Simulation summary

- orthorhombic RuCoIrPtSi8 [Pmm2], under biaxial strain of +1.2% in the (001) plane: DFT (r2SCAN) volume per atom 14.7 Å³ per atom